Computed values

At the RPBE level, the Σ3 (22-1)/(001)[1-10] asymmetric tilt grain boundary in rock-salt ZrN (remark: not checked against measurements; a lower structure may exist) shows a γ_GB of 1.592 J/m^2.
According to r²SCAN+rVV10, the reaction Al(acac)* + 2 F* → Al vacancy + AlF2(acac)(g) at a top Al atom (originally bonded to 3 O and 3 F) on α-Al2O3(0001) slab with a fluorinated surface holding 15.3 F per nm² (1.37 nm² cell) (remark: not checked against measurements) has an energy to desorb the etch product of 2.03 eV.
At the r2SCAN level, interstitial O in amorphous Ga2O3 (charge -1, with O bonded to Ga at 2.01 Å, Ga at 2.01 Å, Ga at 2.02 Å, Ga at 2.02 Å) (remark: a learned potential made the glass) shows a net atomic charge of that O from Bader analysis of -1.33 e.
At the PW6B95-D3(BJ)//ωB97X-D3(BJ) level, the gas-phase protolysis CoCp2 + CH3OH → Co(CH3O)Cp + CpH (remark: the same calculation in ωB97M-V missed its lab check on transition metals' reaction enthalpies) shows a reaction enthalpy ΔH_r (298 K) of 99.3 kJ mol⁻¹.
At the PBE0-D3(BJ)/SMD//B3LYP-D4 with no outer waters level, the aqueous binding of C3H2O4²⁻ to [Mn(H2O)6]²⁺ yielding [Mn(C3H2O4)(H2O)4] + 2 H2O (ligand, in any protonation state: malonate) (remark: the same calculation in ωB97M-V/SMD missed its lab check; the method's mean absolute error on like measurements is 8.8 log units) shows a common logarithm of the equilibrium binding constant at 25 °C of 12.7.
According to r2SCAN, H_i in ferroelectric orthorhombic HfO2 (in its lowest form at each charge) (remark: not checked against measurements) has a relaxation volume ΔV_rel of the +1 charge state, Fermi energy at the valence band edge of 1.7 Å3, a trace of the relaxation volume tensor for q = +1, E_F at the CBM of 3.5 Å3, a dE_f/dε_∥ ((001) biaxial strain, tension positive, charge state +1, E_F = E_VBM) of -27 meV/% and a strain sensitivity of the charged-state formation energy at the VBM, q = +1, uniaxial tensile stress along [100], signed per unit tensile strain of -30 meV/%.
At the rev-vdW-DF2 level, decomposition of surface-bound SiO to O* and Si* on Si-terminated NbSi2 (10-12) (remark: not checked against measurements; the surface itself rearranges) shows an energy of reaction with all species adsorbed separately of -0.34 eV.
At the LAK + Boltzmann transport with a constant mean free path level, the tantalum nitride Ta2N [No. 164] (r2SCAN structure) (remark: the same calculation in r2SCAN missed its lab check) shows an apparent Hall density at T = 295 K based on the magnitude of the average R_H of 6.28 ×10²² cm⁻³ and a μ_Hall/ℓ (T = 295 K, MFP ℓ in nm) of 1.03 cm²/Vs.
According to DD-PBE0, a single F-for-O substitution in a low-density model of amorphous InGaZnO4 at 4.75 g/cm³ (at an O site originally bonded to Ga at 1.81 Å, In at 2.05 Å, In at 2.21 Å, Fermi level at the conduction band minimum, against ½F2 and ½O2) (remark: a learned potential made the glass; not checked against measurements; one site in one model; may include the glass's own relaxation) has an energy required to form the defect in charge state +1 of 0.41 eV and an energy required to form the defect in charge state -1 of -0.18 eV.
At the ωB97M-V/C-PCM//B3LYP-D4 level, H2PO4⁻ attack on a Zr(OH)3-OZr(OH)3 cluster representing ZrO2 with Zr–O bond rupture in aqueous medium (3 further explicit waters, etchant at 1 mol/L, a path on which the metal first binds the new group) (remark: this method missed its lab check; includes the metal's uptake of water; the metal may hold too few waters; forms with a further bridge, which can be much lower, were left out) shows a third-intermediate free energy relative to infinitely separated reactants (non-water ligand added to the metal, bond still intact, T = 25 °C) of -178.7 kJ mol⁻¹, a G(TS4) − G(separated reactants) for Zr-O cleavage at 25 °C of -115.5 kJ mol⁻¹ and a Gibbs free energy of the product complex relative to the separated reactants at 25 °C of -105.5 kJ mol⁻¹.
At the rev-vdW-DF2 level, the reaction RhH(PF3)4(g) + 2 SiH2I2(g) → RhSi(s) + SiI4(g) + 4 PF3(g) + 5/2 H2(g) (remark: this method missed its lab check, putting depositions too far uphill) shows an electronic energy change of the reaction, ΔE of 0.10 eV, a ΔG_rxn (200 °C, each gas at 1 bar) of -3.06 eV, a ΔG_rxn (300 °C, each gas at 1 bar) of -3.65 eV and a ΔG_rxn (400 °C, each gas at 1 bar) of -4.24 eV.
According to r²SCAN+rVV10, the tetragonal (P42/nmc) phase of ZrO2 doped with Mg on 6.25% of cation sites, with 3.12% of the O sites vacant for charge compensation (clamped to the polar phase's (001) plane at +2% biaxial strain, in its own lowest orientation, one quasi-random Zr30Mg2O62 cell) (remark: the tetragonal cell is distorted, and is tetragonal only on average) has a volume per cation of 34.73 Å3 and a σ_in-plane, mean (+ tensile, − compressive) of 8.3 GPa.
At the optB86b-vdW on r²SCAN geometries level, Fe_Ti in titanium silicide TiSi2 [No. 70] (remark: not checked against measurements) shows a Fe impurity formation energy, referenced to bulk Fe and bulk Ti of 1.47 eV.
At the CCSD(T)//PBE0-D3(BJ) level, the gas-phase reaction ReBr4 → ReBr3 + Br (remark: a ground state's spin is unsure) shows a bond dissociation enthalpy, ΔH_298 of 249.7 kJ mol⁻¹.
According to r2SCAN, an O atom (bonded to 2 In, 1 Ga and 1 Zn; 2.91 Å from the defect) at interstitial H (charge -1; as H on metal; nearest metals In at 1.8 Å, Zn at 2.0 Å, In at 2.8 Å, In at 2.9 Å and Ga at 2.9 Å) in amorphous InGaZnO_x (In/Ga/Zn molar ratio 2/1/1) (remark: such values missed their lab check; a learned potential made the glass; usually not the lowest form at this charge) has a C_Q(¹⁷O) of 2.73 MHz and a quadrupole asymmetry parameter η of 0.66.
At the r2SCAN level, a Ga atom (bonded to 4 O; 3.94 Å from the defect) at interstitial H (charge -1; as H on metal; nearest metals Ga at 1.6 Å, Ga at 2.4 Å, In at 2.4 Å, Zn at 2.5 Å and Zn at 3.2 Å) in amorphous InGaZnO_x (In/Ga/Zn molar ratio 1/1/2) (remark: not checked against measurements; a learned potential made the glass; usually not the lowest form at this charge; without the cell's charged background, about 0.2 eV higher per unit of positive charge; with the core hole its sign may differ) shows a Ga 1s XPS binding energy shift (initial-state approximation) referenced to the mean of all Ga sites in the defect-free film of 0.17 eV and a Ga 1s binding energy shift in the initial-state approximation, relative to the same atom without the defect of 0.06 eV.
According to optB88-vdW on rev-vdW-DF2 geometries, an ordered monolayer of the thiol C6H5F9S (R-SH → RS* + ½ H2, R = 1H,1H,2H,2H-perfluorohexyl) on clean W(110) single-crystal surface (3.54 molecules per nm², 1 per cell) (remark: not checked against measurements; noisy by about 0.05 eV) has a WF of the uncoated surface of 5.06 eV.
According to PW6B95-D3(BJ)//ωB97X-D3(BJ), the gas-phase formation of ScBr2Cl and AlBrCl2 from ScBr3 and AlCl3 via ligand exchange (remark: not checked against measurements) has a reaction enthalpy ΔH_r (298 K) of 2.1 kJ mol⁻¹.
At the r2SCAN level, an O vacancy near the interface of orthorhombic Hf0.5Zr0.5O2(100) on amorphous SiO2 (1.8 Å into the orthorhombic Hf0.5Zr0.5O2 from interface 1, at a site bonded to 2 Hf + 1 Zr) (remark: one site in one model; a metastable level in HSE06; the same calculation in HSE06 missed its lab check) shows an ε(+1/0) above the valence band of orthorhombic-phase Hf0.5Zr0.5O2 of 3.32 eV, an ε(0/-1) above the valence band of orthorhombic-phase Hf0.5Zr0.5O2 of 4.43 eV and an ε(-1/-2) above the valence band of orthorhombic-phase Hf0.5Zr0.5O2 of 4.23 eV.
At the HSE06-D3(BJ)//r²SCAN+rVV10 level, the reaction In (adatom) + Si (top layer) → In (top layer) + Si (adatom) (an adatom's exchange into the top layer) on biaxially strained (−3.0%) clean Si(001)-(2×1) (2.22 nm² cell) (remark: not checked against measurements; its electronic state is in doubt) shows a ΔE_r (product at best site found) of 1.15 eV.
At the r²SCAN+rVV10 level, a surface C atom (bonded to 3 H, and to C of the adsorbate; 2.1 Å above the adsorbate-free surface's top heavy atom) beside reacted CO2 (turned into C2H3O2 (with CH3 from the slab, on Si)) on fully CH3-functionalized Si(111), one CH3 per top-layer atom (coverage 0.87 per nm²) (remark: other products may be lower) shows a carbon–hydrogen bond length of 1.09 angstrom and a bond distance r(C–C) to the adsorbate of 1.50 angstrom.
At the PBE0-D3(BJ)//ωB97X-D3(BJ) level, the dipolar dissociation (DD) channel e⁻ + HCOF → F⁻ + [HCO]⁺ + e⁻ (gas phase) (remark: not checked against measurements) shows a thermodynamic energy threshold E_thr at 0 K of 10.29 eV.
At the scalar-relativistic r²SCAN level, the silver–lanthanum neutral-atom pair in isolation (lowest electronic state found, positive if the La end is positive) shows a net electric dipole at a pair distance of 2.4 Å of 2.54 D.
At the LAK on r²SCAN geometries level, an O atom (bonded to 1 Ga and 2 Zn; 3.28 Å from the defect) at an O vacancy (charge +2; the missing O was bonded to 3 Ga; nearest metals Ga at 2.2 Å, Ga at 2.2 Å, Ga at 2.8 Å, Ga at 3.3 Å and Zn at 3.4 Å) in amorphous gallium zinc oxide with an atomic Ga:Zn ratio of 2:1 (remark: such values missed their lab check; a learned potential made the glass; includes a lasting rearrangement of the glass) shows a C_Q(¹⁷O) of -4.00 MHz.
According to rev-vdW-DF2 on r²SCAN+rVV10 geometries, one V atom on free-standing monolayer 1H-MoS2 with two neighbouring empty S columns (remark: not checked against measurements; a trap on the path costs more to leave; assumes that the spin changes freely; leaving the opening costs more) has a through-sheet diffusion barrier from where the atom lands of 1.56 eV.
At the harmonic transition-state theory on RPBE//rev-vdW-DF2 level, the reaction Al(CH3)2Cl* → Al(CH3)Cl* + CH3* on Al-terminated θ-CuAl2(001) shows a log10 k_f(200 °C) in s⁻¹ of 7.2, a log10 k_f(300 °C) in s⁻¹ of 8.0, a log10 k_f(400 °C) in s⁻¹ of 8.5, a log10 of the backward rate constant in site⁻¹ s⁻¹ at 300 °C and unit coverages of 5.9 and a log10 of the reactive sticking coefficient at 300 °C of -4.7.
At the RPBE//rev-vdW-DF2 level, the decomposition of chemisorbed or physisorbed CCHCHCHC to surface-bound CCHCHCC and H on Al/Rh-terminated RhAl(110) (remark: not checked against measurements) shows an energy of reaction with all species adsorbed separately of 0.69 eV.
According to HSE06, an O vacancy in amorphous In-Ga-Zn oxide (In:Ga:Zn = 1:1:4) (remark: a learned potential made the glass; not checked against measurements; the RPA puts such levels lower in energy; some of its traps are shallow in r2SCAN, and may ionise in a larger cell) has a spread (1σ) of the +2/0 defect transition level over sites of 0.36 eV, a standard deviation of the (+2/0) charge transition level over sites, after any downhill hop in each charge state of 0.33 eV and a σ of the (+2/0) transition level over sites, same site for both charge states of 0.24 eV.
According to a collision-limit estimate on CCSD(T)//PBE0-D3(BJ), the gas-phase reaction TeEt2 → TeEt + Et (remark: not checked against measurements) has a log10(k∞,max/s⁻¹) at 200 °C of -4.3, a log10(k∞,max/s⁻¹) at 300 °C of -0.1 and a log10(k∞,max/s⁻¹) at 400 °C of 2.9.
According to DD-RSH-CAM, Ir on Si's site in 4H-SiC [P63mc] (on the 2b site with 4 C neighbours at a mean 1.89 Å) has an emission FWHM at 300 K for hole capture in charge state 0 of 0.39 eV.
According to PBEsol ΔSCF on r²SCAN geometries, N on O's site next to interstitial Zn in wurtzite ZnO [P63mc] (charge +1, atom: N with 5 Zn at 1.94 to 2.03 Å, part of the defect) (remark: such values missed their lab check) has a N 1s binding energy minus that of nitrogen substituting for oxygen in charge state -1 of 1.71 eV.
According to HSE06 on r²SCAN geometries, a Ga atom (bonded to 5 O; 3.81 Å from the defect) at interstitial H (charge +1; as a hydroxyl; nearest metals Ga at 2.4 Å, Ga at 2.7 Å, In at 2.7 Å, Zn at 2.8 Å and Ga at 2.9 Å) in amorphous InGaZnO_x (In/Ga/Zn molar ratio 2/3/1) (remark: such values missed their lab check; a learned potential made the glass) has a ⁷¹Ga C_Q of -9.0 MHz.